Calculated properties

Q: What does r2SCAN give for AgCu (space group P4/mmm, no. 123) (-2.25% [110] uniaxial strain)?
A: The near-Fermi-level density of states (DOS, window half-width ≈ 0.2 eV) is 0.275 states/eV per atom, the average Fermi velocity is 10.51 10⁵ m/s, the energy difference ΔE with respect to the unstrained lattice is 1.985 meV per atom and the uniaxial stress (tension positive) is -1.766 GPa.

Task: estimate the HSE06 result for ScAuIn$_{5}$ (space group P4/mmm, no. 123) (-3% [001] uniaxial strain).
Answer: near-Fermi-level density of states (DOS, window half-width ≈ 0.2 eV) 0.344 states/eV per atom